- amorphous InGaZnO4, O atom (bonded to 2 In and 1 Ga; 2.89 Å from the defect) at interstitial H (charge +1; as a hydroxyl; nearest metals Zn at 2.3 Å, In at 2.5 Å, In at 2.6 Å, Ga at 2.8 Å and Zn at 3.0 Å): HSE06 on r2SCAN geometries (remark: such values missed their lab check; a learned potential made the glass) oxygen-17 quadrupolar coupling C_Q 3.88 MHz